hcp Ru(0001) / Hf-terminated CuAl2-type Hf2Si(110) junction, listed from the bottom up, matched at 4:1 surface cells, strained by up to 2.3%, each crystal's close-packed rows turned from the last one's by 27°
functional: r²SCAN
remark: an idealized interface; the two crystals' first layers interlock
interplanar distance across the Ru/Hf$_2$Si interface (Ru lower, Hf$_2$Si upper): 0.40 Å